DFT results

Ga2In2Ca3 (#12) by r2SCAN meta-GGA => energy width ΔE of the hyperbolic window 0.43 eV, ⟨ε2^inter⟩ (800–2500 nm) 23
Ag2LaBa (#11) by r2SCAN meta-GGA => energy width ΔE of the hyperbolic window 0.00 eV, ⟨ε2^inter⟩ (800–2500 nm) 33
ZnPd4La2Ge3 (#115) by r2SCAN meta-GGA => energy width ΔE of the hyperbolic window 0.00 eV, ⟨ε2^inter⟩ (800–2500 nm) 33
SrCa2Au3 (Cmmm) by r2SCAN meta-GGA => energy width ΔE of the hyperbolic window 0.00 eV, ⟨ε2^inter⟩ (800–2500 nm) 7.9
Au5Sr6As (#71) by r2SCAN meta-GGA => energy width ΔE of the hyperbolic window 0.00 eV, ⟨ε2^inter⟩ (800–2500 nm) 21
Ga2PdMgSc4 (#166) by r2SCAN meta-GGA => energy width ΔE of the hyperbolic window 0.00 eV, ⟨ε2^inter⟩ (800–2500 nm) 30
Bi2GaIn8 (#12) by r2SCAN meta-GGA => energy width ΔE of the hyperbolic window 0.00 eV, ⟨ε2^inter⟩ (800–2500 nm) 88
IrAcAsO (#129) by r2SCAN meta-GGA => energy width ΔE of the hyperbolic window 0.47 eV, ⟨ε2^inter⟩ (800–2500 nm) 5.2
Cu5AgZn2 (Amm2) by r2SCAN meta-GGA => energy width ΔE of the hyperbolic window 0.00 eV, ⟨ε2^inter⟩ (800–2500 nm) 18
Ga2CuNi9 (#123) by r2SCAN meta-GGA => energy width ΔE of the hyperbolic window 0.00 eV, ⟨ε2^inter⟩ (800–2500 nm) 59
BiAu2Mg3 (#123) by r2SCAN meta-GGA => energy width ΔE of the hyperbolic window 0.00 eV, ⟨ε2^inter⟩ (800–2500 nm) 40
Y3NiAl5 (P-62m) by r2SCAN meta-GGA => energy width ΔE of the hyperbolic window 0.00 eV, ⟨ε2^inter⟩ (800–2500 nm) 28